First-principles data

Si0.5Ge0.5(100)-(2×1) with one H per dimer atom, after substituting Br for 6.5 H per nm², surface area of 1.23 nm² per cell / r2SCAN+rVV10 (remark: one random arrangement of the alloy) / initial-state mean Bader charge of the surface silicon atoms that go on to bond 1 added Br 0.86 e / average Bader charge on surface Si atoms with 1 added Br, after surface modification 0.84 e / average intact back-bond distance to Ge and Si prior to modification, for surface Si subsequently coordinated by 1 added Br 2.398 Å / modified-surface average length of uncleaved back bonds to germanium and silicon, for surface silicon bound to 1 of the introduced bromine atoms 2.399 Å
initially bare monoclinic ZrO2 (-111) surface at a HBr coverage of 5.3 nm⁻², surface area of 1.33 nm² per cell / r2SCAN+rVV10 (remark: a rebuilt layer, which a real surface needn't reach) / initial-state mean Bader charge of the surface oxygen atoms that go on to bond 1 added H -1.30 e / average Bader charge on surface O atoms with 1 added H, after surface modification -1.33 e / mean d(O–Zr) of intact back bonds, pre-modification, surface O receiving 1 added H 2.134 Å / mean bond distance from surface O carrying 1 added H to its back-bonded Zr neighbors, intact bonds, after modification 2.229 Å
Ge(100) slab with H surface coverage of 1.6 atoms per square nanometre, built from the bare p(2×2) surface with buckled dimers, surface area of 1.28 nm² per cell / r2SCAN+rVV10 / initial-state mean Bader charge of the surface germanium atoms that go on to bond 1 added H 0.07 e / average Bader charge on surface Ge atoms with 1 added H, after surface modification 0.32 e / avg. Ge-Ge back bond length, surface before modification, intact bonds, surface Ge with 1 added H 2.500 Å / avg. Ge-Ge back bond length, modified surface, intact bonds, surface Ge with 1 added H 2.470 Å
F-adsorbed TiN(100) (θ = 22.4 F/nm², initially adsorbate-free surface), surface area of 0.71 nm² per cell / r2SCAN+rVV10 (remark: a rebuilt layer, which a real surface needn't reach; the slab may be too thin) / mean Bader charge before the modification, lifted surface Ti bonded to 1 F of the added atoms 1.78 e / post-modification mean Bader charge, lifted surface Ti bonded to 1 added F 2.12 e / mean bond length before surface treatment for the retained back bonds to nitrogen of a lifted surface titanium atom binding 1 added F 2.123 Å / mean intact Ti–N back-bond length after modification for a raised surface Ti atom bound to 1 added F 2.150 Å
restructured amorphous InGaZnO4 bearing OH groups, of which 6.9 per nm² have been replaced with bromine, surface area of 1.16 nm² per cell / r2SCAN+rVV10 (remark: a rebuilt layer, which a real surface needn't reach; one patch of a glass that a learned potential made) / initial-state mean Bader charge of the surface gallium atoms that go on to bond 1 added Br 1.95 e / average Bader charge on surface Ga atoms with 1 added Br, after surface modification 1.84 e / mean d(Ga–O) of intact back bonds, pre-modification, surface Ga receiving 1 added Br 1.869 Å / mean bond distance from surface Ga carrying 1 added Br to its back-bonded O neighbors, intact bonds, after modification 1.865 Å
hydroxylated m-HfO2(001) (7.6 bridging OH/nm²) after adsorption of 5.7 HF/nm², surface area of 1.05 nm² per cell / r2SCAN+rVV10 (remark: a rebuilt layer, which a real surface needn't reach) / initial-state mean Bader charge of the surface oxygen atoms that go on to bond 1 added H -1.30 e / average Bader charge on surface O atoms with 1 added H, after surface modification -1.28 e / mean d(O–Hf) of intact back bonds, pre-modification, surface O receiving 1 added H 2.024 Å / mean bond distance from surface O carrying 1 added H to its back-bonded Hf neighbors, intact bonds, after modification 2.177 Å
HF-covered AlN(10-10) (4.3 HF/nm², initially bare), surface area of 0.93 nm² per cell / r2SCAN+rVV10 / initial-state mean Bader charge of the surface aluminum atoms that go on to bond 1 added F 2.43 e / average Bader charge on surface Al atoms with 1 added F, after surface modification 2.54 e / mean d(Al–N) of intact back bonds, pre-modification, surface Al receiving 1 added F 1.810 Å / mean bond distance from surface Al carrying 1 added F to its back-bonded N neighbors, intact bonds, after modification 1.884 Å
Cl-covered Cu(111) at a coverage of 1.5 Cl atoms/nm², starting from the clean surface, surface area of 0.66 nm² per cell / r2SCAN+rVV10 / initial-state mean Bader charge of the surface copper atoms that go on to bond 1 added Cl -0.03 e / average Bader charge on surface Cu atoms with 1 added Cl, after surface modification 0.14 e / avg. Cu-Cu back bond length, surface before modification, intact bonds, surface Cu with 1 added Cl 2.513 Å / avg. Cu-Cu back bond length, modified surface, intact bonds, surface Cu with 1 added Cl 2.540 Å
hydroxylated wurtzite ZnO(0001), with 5.6 bridging OH per nm², after adsorbing 7.4 HF per nm², 1.08 nm² cell / r2SCAN+rVV10 (remark: a rebuilt layer, which a real surface needn't reach; the polar slab has an unscreened field) / initial-state mean Bader charge of the surface zinc atoms that go on to bond 2 added F 1.32 e / average Bader charge on surface Zn atoms with 2 added F, after surface modification 1.38 e / mean d(Zn–O) of intact back bonds, pre-modification, surface Zn receiving 2 added F 2.045 Å / mean bond distance from surface Zn carrying 2 added F to its back-bonded O neighbors, intact bonds, after modification 2.021 Å
Cl-covered W(110) at a coverage of 14.2 Cl atoms/nm², starting from the clean surface, surface area of 0.85 nm² per cell / r2SCAN+rVV10 (remark: a rebuilt layer, which a real surface needn't reach) / initial-state mean Bader charge of the surface tungsten atoms that go on to bond 1 added Cl -0.07 e / average Bader charge on surface W atoms with 1 added Cl, after surface modification 0.28 e / avg. W-W back bond length, surface before modification, intact bonds, surface W with 1 added Cl 2.717 Å / avg. W-W back bond length, modified surface, intact bonds, surface W with 1 added Cl 2.712 Å
Si(100)-(2×1) surface with every dimer terminated by one H per atom, loaded with 1.7 HF/nm², surface area of 1.18 nm² per cell / r2SCAN+rVV10 (remark: a rebuilt layer, which a real surface needn't reach) / initial-state mean Bader charge of the surface silicon atoms that go on to bond 1 added H 0.68 e / average Bader charge on surface Si atoms with 1 added H, after surface modification 1.38 e / avg. Si-Si back bond length, surface before modification, intact bonds, surface Si with 1 added H 2.356 Å / avg. Si-Si back bond length, modified surface, intact bonds, surface Si with 1 added H 2.348 Å
rearranged bare (010)-oriented beta-Ga2O3 surface that has adsorbed 5.1 × 10¹⁴ HCl molecules/cm², surface area of 1.37 nm² per cell / r2SCAN+rVV10 (remark: a rebuilt layer, which a real surface needn't reach) / initial-state mean Bader charge of the surface gallium atoms that go on to bond 1 added Cl 1.93 e / average Bader charge on surface Ga atoms with 1 added Cl, after surface modification 1.91 e / mean d(Ga–O) of intact back bonds, pre-modification, surface Ga receiving 1 added Cl 1.978 Å / mean bond distance from surface Ga carrying 1 added Cl to its back-bonded O neighbors, intact bonds, after modification 1.917 Å
originally bare cubic-phase TaN(100) in which 1.3 N per nm² were replaced by 3 Cl apiece, surface area of 0.77 nm² per cell / r2SCAN+rVV10 (remark: r2SCAN+rVV10's magnetism here may be an artefact; the starting surface has a lower form) / initial-state mean Bader charge of the surface tantalum atoms that go on to bond 1 added Cl 1.90 e / average Bader charge on surface Ta atoms with 1 added Cl, after surface modification 1.99 e / mean d(Ta–N) of intact back bonds, pre-modification, surface Ta receiving 1 added Cl 2.186 Å / mean bond distance from surface Ta carrying 1 added Cl to its back-bonded N neighbors, intact bonds, after modification 2.200 Å
F-adsorbed InP(110) (θ = 1.4 F/nm², initially adsorbate-free surface), surface area of 1.47 nm² per cell / r2SCAN+rVV10 / initial-state mean Bader charge of the surface indium atoms that go on to bond 1 added F 0.87 e / average Bader charge on surface In atoms with 1 added F, after surface modification 1.24 e / mean d(In–P) of intact back bonds, pre-modification, surface In receiving 1 added F 2.512 Å / mean bond distance from surface In carrying 1 added F to its back-bonded P neighbors, intact bonds, after modification 2.573 Å
initially clean α-Al2O3(0001) surface with 5.1 O atoms per nm² each replaced by 2 Cl, surface area of 1.37 nm² per cell / r2SCAN+rVV10 (remark: a rebuilt layer, which a real surface needn't reach) / mean Bader charge before the modification, lifted surface Al bonded to 4 Cl of the added atoms 2.60 e / post-modification mean Bader charge, lifted surface Al bonded to 4 added Cl 2.47 e
initially clean MgO(100) with 5.7 nm⁻² of O replaced, each by 2 Cl, surface area of 1.41 nm² per cell / r2SCAN+rVV10 (remark: a rebuilt layer, which a real surface needn't reach) / mean Bader charge before the modification, lifted surface Mg bonded to 4 Cl of the added atoms 1.74 e / post-modification mean Bader charge, lifted surface Mg bonded to 4 added Cl 1.74 e / mean bond length before surface treatment for the retained back bonds to oxygen of a lifted surface magnesium atom binding 4 added Cl 2.098 Å / mean intact Mg–O back-bond length after modification for a raised surface Mg atom bound to 4 added Cl 1.937 Å
rearranged bare β-Si3N4(0001) after 3-for-1 replacement of nitrogen by chlorine (4.0 N replaced per nm²), surface area of 1.50 nm² per cell / r2SCAN+rVV10 (remark: a rebuilt layer, which a real surface needn't reach) / mean Bader charge before the modification, lifted surface Si bonded to 3 Cl of the added atoms 3.07 e / post-modification mean Bader charge, lifted surface Si bonded to 3 added Cl 3.07 e / mean bond length before surface treatment for the retained back bonds to nitrogen of a lifted surface silicon atom binding 3 added Cl 1.624 Å / mean intact Si–N back-bond length after modification for a raised surface Si atom bound to 3 added Cl 1.745 Å
rearranged amorphous SiO2 with free OH groups after adsorption of 5.5 HCl/nm², surface area of 1.45 nm² per cell / r2SCAN+rVV10 (remark: a rebuilt layer, which a real surface needn't reach; one patch of a glass that a learned potential made) / initial-state mean Bader charge of the surface oxygen atoms that go on to bond 1 added H -1.67 e / average Bader charge on surface O atoms with 1 added H, after surface modification -1.47 e / mean d(O–Si) of intact back bonds, pre-modification, surface O receiving 1 added H 1.630 Å / mean bond distance from surface O carrying 1 added H to its back-bonded Si neighbors, intact bonds, after modification 1.630 Å
HCl-adsorbed bixbyite Y2O3(111) (9.3 HCl/nm², initially bare), surface area of 1.94 nm² per cell / r2SCAN+rVV10 (remark: a rebuilt layer, which a real surface needn't reach) / initial-state mean Bader charge of the surface oxygen atoms that go on to bond 1 added H -1.46 e / average Bader charge on surface O atoms with 1 added H, after surface modification -1.37 e / mean d(O–Y) of intact back bonds, pre-modification, surface O receiving 1 added H 2.256 Å / mean bond distance from surface O carrying 1 added H to its back-bonded Y neighbors, intact bonds, after modification 2.357 Å
O-covered Pt(111) at a coverage of 15.0 O atoms/nm², starting from the clean surface, surface area of 0.80 nm² per cell / r2SCAN+rVV10 (remark: a rebuilt layer, which a real surface needn't reach; r2SCAN+rVV10's magnetism here may be an artefact) / mean Bader charge before the modification, lifted surface Pt bonded to 4 O of the added atoms -0.05 e / post-modification mean Bader charge, lifted surface Pt bonded to 4 added O 1.09 e / pre-modification mean bond distance of intact back bonds to Pt for lifted surface Pt coordinated by 4 added O 2.776 Å / mean interatomic distance r(Pt–Pt) in the intact back bonds once the surface is modified, for a lifted surface Pt with 4 added O attached 3.030 Å
F-covered Al(110) at a coverage of 26.7 F atoms/nm², starting from the clean surface, surface area of 0.90 nm² per cell / r2SCAN+rVV10 (remark: a rebuilt layer, which a real surface needn't reach) / mean Bader charge before the modification, lifted surface Al bonded to 6 F of the added atoms -0.07 e / pre-modification mean bond distance of intact back bonds to Al for lifted surface Al coordinated by 6 added F 2.820 Å / mean interatomic distance r(Al–Al) in the intact back bonds once the surface is modified, for a lifted surface Al with 6 added F attached 2.820 Å
monolayer MoS2 with 8.6 O per nm² adsorbed, surface area of 1.40 nm² per cell / r2SCAN+rVV10 (remark: a rebuilt layer, which a real surface needn't reach) / initial-state mean Bader charge of the surface molybdenum atoms that go on to bond 1 added O 1.33 e / average Bader charge on surface Mo atoms with 1 added O, after surface modification 1.55 e / mean d(Mo–S) of intact back bonds, pre-modification, surface Mo receiving 1 added O 2.403 Å / mean bond distance from surface Mo carrying 1 added O to its back-bonded S neighbors, intact bonds, after modification 2.403 Å
initially unpassivated, dimerized diamond (100) in the symmetric (2×1) structure, after adsorbing 15.8 hydrogen atoms per nm², surface area of 1.01 nm² per cell / r2SCAN+rVV10 (remark: r2SCAN+rVV10's magnetism here may be an artefact) / initial-state mean Bader charge of the surface carbon atoms that go on to bond 1 added H -0.04 e / average Bader charge on surface C atoms with 1 added H, after surface modification 0.01 e / avg. C-C back bond length, surface before modification, intact bonds, surface C with 1 added H 1.469 Å / avg. C-C back bond length, modified surface, intact bonds, surface C with 1 added H 1.566 Å
GaN(0001) (0.75 ML OH and 0.25 ML H2O filling the Ga top sites) + 3.8 HF adsorbed per nm², surface area of 1.05 nm² per cell / r2SCAN+rVV10 (remark: a rebuilt layer, which a real surface needn't reach; the polar slab has an unscreened field; the starting surface has a lower form) / initial-state mean Bader charge of the surface nitrogen atoms that go on to bond 1 added H -1.66 e / average Bader charge on surface N atoms with 1 added H, after surface modification -1.51 e / mean d(N–Ga) of intact back bonds, pre-modification, surface N receiving 1 added H 1.945 Å / mean bond distance from surface N carrying 1 added H to its back-bonded Ga neighbors, intact bonds, after modification 1.939 Å